Cu2SiS3, (010) slab, about 11 Å thick (on the ordered crystal's own axes), with O for the outermost S / HSEsol / conduction band minimum below the vacuum level: 3.9 eV
SnZrO4 in C2/c, (001) surface plane, 7.6 Å film / LDA / conduction band minimum below the vacuum level: 4.5 eV
AgInS2 in Pna21, (100) surface, 7.0 Å film / r2SCAN / conduction band minimum below the vacuum level: 4.5 eV
CuLiNaF6 in P312, (11-20) surface plane, 5.0 Å film / PBEsol / conduction band minimum below the vacuum level: 7.3 eV
SnMnTl2Cl6 in R-3, (11-20) surface plane, 11.1 Å film / HISS (remark: not the ground state) / conduction band minimum below the vacuum level: 2.8 eV
YK2O6I in Fm-3m, (110) surface plane, 11.6 Å film / HSE06 / conduction band minimum below the vacuum level: 3.0 eV
ZnSbI in Cmcm, freestanding sheet, 2 layers / LDA / conduction band minimum below the vacuum level: 4.5 eV
Ca2SF2 in P-3m1, (10-11) surface plane, 9.0 Å film / HISS / conduction band minimum below the vacuum level: 1.0 eV
TiZr3S4Se4, freestanding sheet / r2SCAN (remark: doubtful) / conduction band minimum below the vacuum level: 5.4 eV
Ta2CuO6 in P-1, (001) surface plane, 11.9 Å film / r2SCAN (remark: not the ground state) / conduction band minimum below the vacuum level: 3.8 eV
LaSO in Cmce, (110) surface plane, 8.0 Å film / PBEsol / conduction band minimum below the vacuum level: 1.7 eV
GeP in R-3m, freestanding sheet, 3 layers / LDA / conduction band minimum below the vacuum level: 4.8 eV